DFT results

| formula | functional | remark | conduction offset (film less substrate) [eV] |
|---|---|---|---|
| film of Bi4Ge3O12(110) on YAlO3(100) | r²SCAN+rVV10 with HSE06 band edges | - | -2.90 |
| R-3m GeSb2Te4(0001) on Cmcm NaAlF4(010) | r²SCAN+rVV10 with HSE06 band edges | this method missed its lab check | -3.69 |
| film of Y3GaO6(110) on Bi2O2Te(112) | r²SCAN+rVV10 with HSE06 band edges | - | 2.76 |
| Fm-3m PbSe(110) on Fm-3m SrO(100) | r²SCAN+rVV10 with HSE06 band edges | this method missed its lab check | -3.08 |
| film of GdScO3(100) on Bi2S3(100) | r²SCAN+rVV10 with HSE06 band edges | 4f levels left out | 3.36 |
| film of BiF3(100) on GaO2H(100) | r²SCAN+rVV10 with HSE06 band edges | this method missed its lab check | -0.50 |
| film of cubic HfO2(111) on GeSb2Te4(0001) | r²SCAN+rVV10 with HSE06 band edges | this method missed its lab check | 2.49 |
| film of BiPO4(0001) on Sb2TeSe2(0001) | r²SCAN+rVV10 with HSE06 band edges | this method missed its lab check | 1.97 |
| film of Sc2O3(100) on PbS(100) | r²SCAN+rVV10 with HSE06 band edges | this method missed its lab check | 2.69 |
| film of CaGeN2(110) on PbTe(111) | r²SCAN+rVV10 with HSE06 band edges | this method missed its lab check | 2.55 |
| film of CdZnTe2(100) [zincblende (110)] on Bi2S3(100) | r²SCAN+rVV10 with HSE06 band edges | - | 0.98 |
| film of KBiS2(11-20) on SrTiO3(100) | r²SCAN+rVV10 with HSE06 band edges | this method missed its lab check | -0.49 |
| Fm-3m PbS(100) on Ibam SiS2(010) | r²SCAN+rVV10 with HSE06 band edges | this method missed its lab check | -0.95 |
| film of AlInN2(010) [wurtzite (10-10)] on PbTe(100) | r²SCAN+rVV10 with HSE06 band edges | this method missed its lab check | 0.90 |
| film of PbSe(110) on GdAlO3(001) | r²SCAN+rVV10 with HSE06 band edges | 4f levels left out; this method missed its lab check | -3.77 |
| film of SiGe(110) on GaP(110) | r²SCAN+rVV10 with HSE06 band edges | not checked against measurements | -0.37 |
| film of BiF3(100) on BaO2(110) | r²SCAN+rVV10 with HSE06 band edges | this method missed its lab check | -1.10 |
| film of AlGaAs2(100) [zincblende (110)] on Au2O3(110) | r²SCAN+rVV10 with HSE06 band edges | this method missed its lab check | 0.11 |
| film of Cs2PtCl6(100) on trigonal GeO2(10-11) | r²SCAN+rVV10 with HSE06 band edges | this method missed its lab check | 0.86 |
| film of InGaZnO4(11-20) on TlBiS2(01-12) | r²SCAN+rVV10 with HSE06 band edges | this method missed its lab check | 0.80 |
| film of PtAs2(100) on YInO3(10-10) | r²SCAN+rVV10 with HSE06 band edges | this method missed its lab check | -0.45 |
| film of AgAlTe2(110) on PbSe(110) | r²SCAN+rVV10 with HSE06 band edges | this method missed its lab check | 1.58 |
| film of Bi2Sn2O7(110) on ZnTe(110) | r²SCAN+rVV10 with HSE06 band edges | - | -0.56 |
| film of BeS(111)A on BAs(111)B, lattice match 4 | r²SCAN+rVV10 with HSE06 band edges | not checked against measurements | 0.37 |
| film of Pb2ZrTiO6(110) [perovskite (100)] on Te(10-10) | r²SCAN+rVV10 with HSE06 band edges | this method missed its lab check | 1.43 |
| film of SrMg2As2(0001) on Bi2S3(100) | r²SCAN+rVV10 with HSE06 band edges | this method missed its lab check | 1.75 |
| film of rhombohedral GeTe(11-20) on RbH(110) | r²SCAN+rVV10 with HSE06 band edges | this method missed its lab check | -0.13 |
| film of rhombohedral LaAlO3(11-20) on PbS(110) | r²SCAN+rVV10 with HSE06 band edges | this method missed its lab check | 2.43 |
| P-3m1 La2O3(0001) on Fm-3m PbSe(111) | r²SCAN+rVV10 with HSE06 band edges | this method missed its lab check | 2.09 |
| P21/c La2SiO5(010) on Fm-3m PbTe(100) | r²SCAN+rVV10 with HSE06 band edges | this method missed its lab check | 3.51 |
| film of PbS(100) on Sr2TiO4(001) | r²SCAN+rVV10 with HSE06 band edges | this method missed its lab check | -1.26 |
| film of GeSb2Te4(0001) on Ag2ZnSnS4(110) | r²SCAN+rVV10 with HSE06 band edges | this method missed its lab check | -0.14 |